DFT results

hafnium rhodium silicide HfRhSi [Pnma, #62], (010) face, d_slab = 7.8 Å / MS0 / density of electronic states g(E) within roughly 0.2 eV on either side of the Fermi level 0.788 states/eV per atom
yttrium aluminum carbide YAlC [Cmcm, #63], (110) face, d_slab = 16.2 Å / rMS-RPBEl / density of electronic states g(E) within roughly 0.2 eV on either side of the Fermi level 0.379 states/eV per atom
(10-10)-oriented intermetallic Ca3PtAl3Sn2 surface [P-62m, #189], d_slab = 12.5 Å / HSE / density of electronic states g(E) within roughly 0.2 eV on either side of the Fermi level 0.367 states/eV per atom
Sr3Ca4 [I4/mmm], (101) surface, 9.0 Å film / WC / density of electronic states g(E) within roughly 0.2 eV on either side of the Fermi level 1.057 states/eV per atom
intermetallic Mg2La3In [P4/mmm, #123] / r2SCAN+SOC / density of electronic states g(E) within roughly 0.2 eV on either side of the Fermi level 1.139 states/eV per atom
(111)-oriented intermetallic TiRh3 surface [Pm-3m, #221], d_slab = 8.8 Å / r2SCAN+SOC / density of electronic states g(E) within roughly 0.2 eV on either side of the Fermi level 0.948 states/eV per atom
hafnium gold gallium nitride Hf4AuGaN2 [P-6m2, #187] / GGA-PBEsol / density of electronic states g(E) within roughly 0.2 eV on either side of the Fermi level 0.368 states/eV per atom / isotropic shear modulus μ (Hill approximation) 96.61 GPa / Young's modulus E in the Hill approximation 245.7 GPa / elastic constant C11 297.3 GPa / elastic constant C12 98.78 GPa / elastic constant C13 129.7 GPa
hafnium tantalum telluride HfTa2Te6 [C2/m, #12], atomically thin sheet, thickness of 2 layers / HSE06+D3(BJ) / density of electronic states g(E) within roughly 0.2 eV on either side of the Fermi level 0.432 states/eV per atom